{"formula": "amorphous HfAl2O5", "case": "Si on O's site, mean over sites", "xc": "HSE06", "remark": "this method missed its lab check; a learned potential made the glass; often inside a band", "vertical CTL (-1 → -2) vs. VBM [eV]": 5.51, "-1 → -2 charge transition level below the conduction band bottom, atoms fixed in the relaxed structure of charge state -1 [eV]": 0.22}
{"formula": "amorphous TaTiSiNbOx (Ta:Ti:Si:Nb = 36:28:23:13)", "xc": "r2SCAN", "remark": "a learned potential made the glass", "εs": 14.954}
{"formula": "amorphous Ga–Sb–Te–Se (28 at.% Ga, 27 at.% Sb, 39 at.% Te and 6 at.% Se)", "xc": "r2SCAN+rVV10", "remark": "a learned potential made the glass; this method failed its lab check; its conductivities tend to be low", "AF thermal conductivity at 300 K [W m⁻¹ K⁻¹]": 0.150, "thermal diffusivity (300 K) [mm²/s]": 0.119}
{"formula": "amorphous Fe–Ni–B (83 at.% Fe, 7 at.% Ni and 10 at.% B)", "xc": "r2SCAN", "remark": "a learned potential made the glass", "constant-volume specific heat (harmonic approximation, 100 K) [J g⁻¹ K⁻¹]": 0.239, "constant-volume specific heat (harmonic approximation, 150 K) [J g⁻¹ K⁻¹]": 0.331, "constant-volume specific heat (harmonic approximation, 200 K) [J g⁻¹ K⁻¹]": 0.383, "constant-volume specific heat (harmonic approximation, 250 K) [J g⁻¹ K⁻¹]": 0.413, "constant-volume specific heat (harmonic approximation, 300 K) [J g⁻¹ K⁻¹]": 0.432, "constant-volume specific heat (harmonic approximation, 400 K) [J g⁻¹ K⁻¹]": 0.453}
{"formula": "amorphous Si-Al-O-N (cation ratio Si:Al = 88:12, N/(N+O) = 0.37)", "xc": "r2SCAN+rVV10", "remark": "a learned potential made the glass; this method failed its lab check; its conductivities tend to be low", "Allen-Feldman thermal conductivity at 100 K [W m⁻¹ K⁻¹]": 0.445, "Allen-Feldman thermal conductivity at 150 K [W m⁻¹ K⁻¹]": 0.681, "Allen-Feldman thermal conductivity at 200 K [W m⁻¹ K⁻¹]": 0.858, "Allen-Feldman thermal conductivity at 250 K [W m⁻¹ K⁻¹]": 0.989, "Allen-Feldman thermal conductivity at 400 K [W m⁻¹ K⁻¹]": 1.23, "Allen-Feldman thermal conductivity at 500 K [W m⁻¹ K⁻¹]": 1.31}
{"formula": "amorphous Si-Al-O-N (cation ratio Si:Al = 84:16, N/(N+O) = 0.6)", "xc": "r2SCAN+rVV10", "remark": "a learned potential made the glass", "mass density [g cm⁻³]": 2.905, "modulus of elasticity [GPa]": 186.271, "average cation CN": 4.045, "mean bond length ⟨d⟩ [angstrom]": 1.729, "formation energy relative to the pure elements [eV per atom]": -1.772}
{"formula": "amorphous Co46Fe29B20Ta5", "xc": "r2SCAN", "remark": "a learned potential made the glass; this method failed its lab check", "phonon contribution to the thermal conductivity at 300 K [W m⁻¹ K⁻¹]": 0.82}
{"formula": "amorphous Sn62Zn24Hf14 oxide", "xc": "r2SCAN+rVV10", "remark": "a learned potential made the glass", "mass density [g cm⁻³]": 6.86}